According to hybrid DFT (HSE06), Ge₆SSe₄Te (Cm, monoclinic) (at 4.5 GPa) has a theoretical band gap of 0.3 eV. According to r²SCAN+rVV10, CS14 (R-3m) has a m_e* of 0.67 m_0. At the GFN1-xTB (tight binding) level, Ge₆SiC (P3m1, trigonal) (-3.6% biaxial strain in the (0001) plane) shows a mean atomic volume of 20 A^3/atom. According to DFT-PBEsol, SnAg₂BaSe₄ (I4̄2m, tetragonal) has an average DOS within approximately ±0.2 eV of the Fermi level of 0.034 states/eV per atom. At the DFT (r2SCAN) level, CaScIn6 (P4/mmm) shows a lattice parameter a of 4.584 Å, a lattice parameter c of 9.187 Å, a density of 6.658 g cm⁻³ and a nearest-neighbor distance averaged over all atoms of 3.202 Å. At the rev-vdW-DF2 level, Mo₃TiSe₆Te₂ (Imm2, orthorhombic) (at 2 GPa) shows a mean atomic volume of 21 A^3/atom. According to SevenNet-0 (machine-learned potential), Cr4N (Pm-3m) has a polycrystalline longitudinal sound velocity of 8.140 km/s, a S-wave velocity of the polycrystalline material of 3.276 km/s and a Debye temperature (elastic) of 497.7 K. At the rev-vdW-DF2 level, Sn₃MoTe₈ (P3m1, trigonal) (remark: doubtful) shows an average DOS within approximately ±0.4 eV of the Fermi level of 0.636 states/eV per atom and a largest local magnetic moment (spin contribution) of 1.952 μ_B.